bare monoclinic HfO2(-111), reaction SiMe3Cl → SiMe3* + Cl* (dissociative adsorption), 1.31 nm² cell / ωB97M-V//r2SCAN+rVV10 (remark: r2SCAN+rVV10 missed its lab check on barriers; a lower path may exist; the product has a lower form) / reverse barrier 1.86 eV
4H-SiC (P63mc), Al on Si's site next to a vacancy of Si, on the hexagonal site of Si and the quasi-cubic site of Si, net spin 1 μB at charge 0 and 2 μB at charge -1, in a metastable form at charge 0 / HSE (remark: the same atoms are lower as another defect; may be a broken-symmetry spin state; the spin is unsure; the pair isn't bound at some charges) / mass-weighted displacement ΔQ between the charge states (0/-1) 0.92 amu^½ Å / largest displacement of an atom between the charge states (0/-1) 0.19 Å
(101) face of alpha-cristobalite SiO2 carrying 4.9 hydroxyls per square nanometre as single silanols, N atom (in C8H24N4O3Ta; bonded to 2 C and Ta; accepting an H bond from O; N-C 1.46 Å, N-Ta 1.99 Å) of the adsorbed product of the step O-Ta(NMe2)4* + O3 → O-Ta(NMe2)3(NMeCH2-OOOH)* (earlier: Ta(NMe2)5 binds at O-H and loses NMe2 as HNMe2), surface coverage 0.61 nm⁻² / PBEsol ΔSCF on r2SCAN+rVV10 geometries (remark: not checked against measurements; the product may have lower forms) / core-level N 1s binding-energy shift (relative to N bonded to 2 C and Ta in gaseous Ta(NMe2)5, a mean over 5 such atoms) 1.18 eV
TiSi (Pnma), rhodium impurity atoms dissolved, Δμi ≤ 0 and vacancy E_f ≥ 0 as the only bounds on the rich limits, no limits from other compounds / r²SCAN (remark: not checked against measurements) / equilibrium activation energy of diffusion as an interstitial, from its most stable site (Ti-rich) 4.73 eV / equilibrium activation energy of diffusion as an interstitial, from its most stable site (Si-rich) 4.26 eV